Computed values

Formula, Symmetry, Case, Functional, Result
AlLa5Si2O13, Pm, -, DFT-r2SCAN, density 5.49 g/cm³; energy above competing phases 5 meV/atom; cohesive energy 6.91 eV/atom
(110)-oriented Heusler SnTiNi2 surface, -, spin-restricted, DFT-PBEsol, work function 4.5 eV
MgKAs, P4/nmm, -, DFT-HSE06, theoretical least direct gap 2.07 eV
zinc-blende CdS, -, interstitial Ga atom, DFT-r2SCAN, binding energy of one added Ga atom -2.86 eV; volume that one added Ga atom takes up 25.7 Å³; change of the cell's net moment with one Ga atom added 0.00 μB